Simulation summary

HSE06 + transition-state theory with r²SCAN prefactors run on H at an interstitial site in amorphous In-Ga-Zn oxide (In:Ga:Zn = 2:1:1 at. ratio), model 3 (171 atoms/cell) (remark: a learned potential made the glass; the activation energy is too high, to judge by measurements) finished: activation energy of the defect's diffusivity at charge +1, 100 to 400 °C = 1.45 eV, base-10 logarithm of the diffusivity prefactor D_0 in cm²/s in the +1 charge state, 100–400 °C = -0.1
PBEsol + Boltzmann transport with a constant mean free path run on MoCo2B4 in Immm, r2SCAN structure, axes a < b < c (remark: not checked against measurements) finished: [ρ(B) − ρ(0)]/ρ(0) (orbital, B ⊥ J, mean of three axes, Bλ = 100 T nm) = 0.85 %, [ρ(B) − ρ(0)]/ρ(0) (orbital, B ⊥ J, mean of three axes, Bλ = 1000 T nm) = 25 %, orbital LMR at B × MFP = 100 T nm (mean of three axes) = 0.34 %, orbital LMR at B × MFP = 1000 T nm (mean of three axes) = 11 %
LAK + Landauer transport run on Ti at the (10-13)[1-210] symmetric tilt grain boundary in hcp Ru, substituting for Ru, 2.25 solute atoms per nm² (remark: the same calculation in r2SCAN missed its lab check on pure metals' clean boundaries; may not be converged) finished: added area-specific resistance vs. the undoped boundary = 0.125 fΩ m², specific resistance = 0.443 fΩ m², mean probability of electron backscattering at the interface = 43.9 %, area-normalised Landauer conductance, G/A = 0.9898 ×10¹⁵ S/m²
RPBE-D3//r²SCAN+rVV10 run on CO adsorbed on bare monoclinic HfO2(-111), coverage 0.76 per nm², intact finished: E_ads (negative for stable adsorption) = -0.43 eV
r²SCAN-D4/SMD//B3LYP-D4 run on the aqueous reaction NH3 + Ge(OH)3(OGe(OH)3) → Ge(OH)3(NH2) + Ge(OH)4, undissociated molecules at 1 mol/L in pure water, no explicit solvent (remark: checked against only a few measurements) finished: reaction free energy at 25 °C = 18.5 kJ mol⁻¹
LDA run on Al–Si co-doped polar o-phase Hf₀.₅Zr₀.₅O₂ (Pca2_1) with Al on 6.25% and Si on 3.12% of cation sites, compensated by vacancies on 1.56% of O sites, stress-free, single Zr₁₅Hf₁₄Al₂SiO₆₃ special quasirandom structure, collective polarization reversal through the Pbcm intermediate with oxygen crossing the cation planes (remark: the same calculation in r2SCAN+rVV10 missed its lab check; the polar phase is strongly distorted; real films switch at far lower fields) finished: intrinsic coercive field for forward switching, from the steepest slope of the energy path = 16.4 MV/cm, intrinsic coercive field from the maximum slope of the switching path, backward = 32.1 MV/cm
rev-vdW-DF2 run on bare Co(0001), ordered monolayer of the carboxylic acid C3H6O2 (R-COOH → RCOO* + ½ H2, R = ethyl), 4.76 molecules per nm², 1 per cell (remark: this kind of calculation missed its lab check; such changes were mostly too negative) finished: overlayer-induced change in work function ΔW = -1.60 eV
LAK on r²SCAN geometries run on InP (F-43m) with C on 3.7% of the In sites (7.3×10²⁰ cm⁻³), periodic array of neutral dopants, at the undoped r2SCAN+rVV10 lattice, site symmetry 3m, no spin-orbit coupling (remark: not checked against measurements; another form is close in energy, and other methods may prefer it) finished: computed center of gravity of the minority-spin in-gap impurity band relative to the valence-band maximum = 1.31 eV, computed onset of the impurity band in the gap (minority spin, VBM set to zero) = 0.96 eV, computed upper edge of the minority-spin impurity band in the gap, measured from the valence band maximum = 1.45 eV, minority-spin in-gap impurity band filling = 0.0 %, projection of the spin-down (minority) in-gap impurity band onto the C atom = 24 %, percentage of the dopant-induced minority-spin band in the gap residing on the atoms next to carbon = 17 %
r2SCAN run on tungsten in Im3̄m, migration of the oxygen interstitial, at the highest-energy saddle point for 3D diffusion, O coordinated by 5 W (remark: rough, from a coarse k-mesh) finished: relaxation volume ΔV_rel = 8.8 Å³
harmonic transition-state theory on r²SCAN+rVV10//rev-vdW-DF2 run on the reaction AlClF* → AlF* + Cl* on Al/Rh-terminated RhAl(110) (remark: the same calculation in rev-vdW-DF2 missed its lab check on barriers) finished: decadic logarithm of the forward rate coefficient in s⁻¹ at 200 °C = 10.4, decadic logarithm of the forward rate coefficient in s⁻¹ at 300 °C = 10.8, decadic logarithm of the forward rate coefficient in s⁻¹ at 400 °C = 11.2, log₁₀(k_−1/s⁻¹), reverse step, per site with θ = 1 for each reacting adsorbate, T = 300 °C = 10.4
rev-vdW-DF2 run on reaction Ti(N(CH3)2)2Cp(NH)* + H* → Ti(N(CH3)2)Cp(NH)* + HN(CH3)2* on N/Ti-terminated TiN(100) (remark: this method puts whole depositions too far uphill) finished: energy change of the surface reaction, each species adsorbed on its own = -1.32 eV
transition-state theory on r²SCAN+rVV10 run on non-crystalline SiO₂, reaction Si-O + HBr → Si-Br + H-O of one molecule with one Si-O bond, for cleavage of one 1.63 Å bond selected for a low transition-state energy, where the attacked Si has 4 O neighbors and the departing O has 2 Si neighbors, with an Si–O–Si angle of 122° (remark: not checked against measurements; a learned potential made the glass; rough, as the saddle's unstable mode wasn't resolved; no tunnelling or back reaction) finished: log10 of the attempt frequency in s⁻¹ at 25 °C, including the zero-point energy factor = 9.6, log₁₀ of the elementary-step rate constant in s⁻¹ once the molecule has reached the bond, at 400 °C = 1.1, log10 of the number of reactions per bond per second at 400 °C when equilibrated with the gas at 1 bar = -1.3, log10 of the attempt frequency in s⁻¹ at 400 °C, including the zero-point energy factor = 10.3, log₁₀ of the elementary-step rate constant in s⁻¹ once the molecule has reached the bond, at 900 °C = 5.2, log10 of the number of reactions per bond per second at 900 °C when equilibrated with the gas at 1 bar = 1.5
ωB97M-V//ωB97X-D3(BJ) run on gaseous C4H4N (SMILES C1=C[N]C=C1) (remark: not checked against measurements; a ground state's spin is unsure) finished: adiabatic ionisation energy = 9.02 eV
CCSD(T)//ωB97X-D3(BJ) run on dissociative ionization of gaseous SiO by electron impact to give Si + O⁺ + 2 e⁻ (remark: not checked against measurements) finished: thermochemical onset at 0 K = 21.63 eV
optB88-vdW//r²SCAN+rVV10 run on amorphous MoO3 with 4.1 OH per nm² (a model of molybdenum's native oxide), reaction Ru(dmpd)2 → Ru(dmpd)* + dmpd* (Ru(dmpd)2 = bis(2,4-dimethylpentadienyl)ruthenium), 1.46 nm² cell (remark: r2SCAN+rVV10 missed its lab check on barriers; from a constrained structure, not a true saddle; one patch of a glass that a learned potential made) finished: transition-state energy relative to the separated reactants = 0.51 eV
r²SCAN ΔSCF on r²SCAN+rVV10 geometries run on bare a-InGaZnO₄, Ga atom (bonded to 3 Cl, and to 2 O of the surface) of intact adsorbed GaCl3, at a coverage of 0.86/nm² (remark: its lab check passed, but had no case like this; one small patch, and a learned potential made the glass; partly dissociated, with a bond stretched by over 18%; its calibration, in a metal, may not carry over) finished: BE(Ga 2p3/2) relative to E_vac of the surface prior to adsorption (single-line experimental calibration) = 1124.03 eV
ωB97X-D3(BJ) run on transition state in the vapor-phase reaction of SiCl(CH₃)₃ and Si(NH₂)₄ (product Si(CH₃)₃(NHSi(NH₂)₃), byproduct HCl), singlet path, step 1 of 2; second reactant: a molecular model of an amino group; surface modeled: silicon nitride finished: magnitude of the imaginary vibrational frequency = 85 1/cm, sum of Hirshfeld atomic charges Σq over the fragment from reactant 1 = -0.24 e
LAK on r²SCAN geometries run on amorphous In-Ga-Zn-O (In:Ga:Zn = 1:2:1), Ga atom (bonded to 4 O; 3.52 Å from the defect) at an O vacancy (charge 0; the missing O was bonded to 2 Ga and 1 Zn; nearest metals Ga at 1.5 Å, Ga at 1.6 Å, Zn at 2.1 Å, Zn at 3.4 Å and Ga at 3.5 Å) (remark: such values missed their lab check; a learned potential made the glass) finished: ⁷¹Ga NMR quadrupolar coupling parameter C_Q = 20.3 MHz
TASK run on silicon dangling bond with three carbon back bonds near the interface between SiO₂ and the polar surfaces of 4H-SiC, 0.8 Å deep in 4H-SiC, interface 1, Si-face (0001) 4H-SiC/SiO₂ (remark: one site in one model; one charge is only metastable; the same calculation in HSE06 failed its lab check) finished: E(0/-1) − E_V in terms of the 4H-SiC valence band edge = 2.97 eV
HSE06 (partly with r²SCAN force constants) + T-matrix and Boltzmann transport run on 3C-SiC in F-43m, Mn on Si's site, charge +1, 2 unpaired electrons, no free-carrier scattering, 1e20 defects/cm³, 300 K, relaxation-time approximation (remark: the same calculation in r2SCAN missed its lab check on dopants that give free carriers; the defect's scattering is probably a little low; leaves out scattering by the defect's spin or reorientation; may not be converged in the phonon mesh; from a small supercell, whose images affect the defect strongly) finished: phonon frequency at 50% cumulative lattice thermal conductivity = 3.1 THz, MFP below which phonons contribute 50% of the lattice thermal conductivity = 1100 nm
r²SCAN+rVV10 run on short-circuited thin-film capacitor of (001)-oriented P4mm PbTiO₃ contacted by the SrO planes of two SrIrO₃(001) electrodes, 17 cation planes thick, ending in TiO2, cubic perovskite SrIrO3 strained to fit the film, abrupt single-domain model, at the interface that the polarization points toward (remark: not checked against measurements) finished: distance along the interface normal from the film's last cations to the 1st electrode layer = 1.91 Å, buckling of the interfacial electrode plane = 0.20 Å, Bader charge summed over the near half of the electrode, per interface area = 0.43 e/nm², average Bader charge per O atom in the film's outermost O layer = -1.29 e, max. height of film O above the film's terminating cation layer = -0.17 Å
PBE0-D3(BJ)//ωB97X-D3(BJ) run on appearance of Br⁺ from gaseous BFBr₂ under electron impact (co-products: BFBr + 2 e⁻) (remark: not checked against measurements) finished: thermochemical onset at 0 K = 16.02 eV
HSE06 run on aluminum nitride, complex formed by oxygen on the nitrogen site and silicon on the aluminum site, lowest-energy structure taken separately for each charge (remark: the pair may not be bound; not checked against measurements) finished: lowest principal elastic dipole moment at charge +2 and E_F = E_v (positive sign: defect expands the lattice) = -10.6 eV, P_2 (principal elastic dipole components ordered P_1 ≤ P_2 ≤ P_3, positive = expansive), q = +2, E_F = E_VBM = -10.6 eV, maximum eigenvalue of the elastic dipole tensor P_ij for q = +2 and E_F = E_VBM (positive = expansive) = 7.5 eV
rev-vdW-DF2 run on gaseous GaC5ClH12O, the monomer of Ga2(OtBu)2(Me)2Cl2, from the crystal with space group P21/c, 2 formula units per primitive cell finished: total dipole moment = 1.41 D